r2SCAN meta-GGA gives Hg4CdSe3Te2(100) in Imm2 (8.9-Å-thick slab) an avg. NN distance rNN of 2.653 angstrom, a film thickness (nucleus to nucleus) of 7.713 angstrom and a separation of the closest pair of atoms of 2.589 angstrom.

GGA-PBEsol predicts that Bi substituting for Ge in Sr3GeO5 in P-43m (1 in 4) has a total magnetization of the cell of 1 μB and a maximum local spin moment of 0.168 μB.

GGA-PBEsol gives a neutral Au vacancy (VAu) (5-fold site) in Y2Au3AgGa4 intermetallic in P-4m2 (30-atom supercell, referenced to the pure elements) a defect formation energy of 1.49 eV.

HSE12+SOC predicts that CuHg2BS4 in I-4 has a calculated band gap of 1.59 eV.

GGA-PBEsol predicts that a (001) slab of Rh2ZnIn5 intermetallic in P42/m (3.6-Å-thick slab) has an electronic density of states near the Fermi level (within about 0.2 eV) of 0.715 states/eV per atom.

MS-B86bl gives Cd replacing Bi (CdBi) (next to 3 Bi) in sulphotsumoite (Bi3Te2S) (substitution level 1/18) (remark: doubtful: it includes the strain energy of another functional's geometry) an energy of substitution of 0.89 eV.

MACE-MPA-0+D3(BJ) (machine-learned potential) predicts that Cl replacing Se (ClSe) (site 4 of 4) in LaKGeSe4 in P21 (substitution level 1/16) has an energy of substitution of -0.69 eV.

HSE06 hybrid DFT predicts that a neutral Zn vacancy (VZn) in ordered Mg0.5Zn0.5Pd in I4/mmm (32 atoms per supercell) has an electronic density of states near the Fermi level (within about 0.4 eV) of 0.206 states/eV per atom.

GGA-PBEsol predicts that the barium strontium vanadium oxide BaSr3V2O8 in Amm2 has an E_f of -2.86 eV atom⁻¹.

r2SCAN+SOC predicts that VB in Pnma has an electronic density of states near the Fermi level (within about 0.4 eV) of 0.277 states/eV per atom.

TM gives Zn replacing Mg (ZnMg) in chalcopyrite MgSiP2 in I-42d (substitution level 1/8) a calculated maximum gap around the Fermi energy of 1.335 eV and a calculated occupied-unoccupied gap of 1.335 eV. When undoped MgSiP2 (chalcopyrite, I-42d) is measured, the band gap is 2.03 eV (298 K, pseudodirect, E perpendicular to c, photoconductivity).

GGA-PBEsol gives anatase HfO2(110) in I41/amd (5.6-Å-thick slab) an electron affinity (EA) of 2.85 eV. When HfO2 (phase not stated) is measured, the electron affinity is 2.5 eV.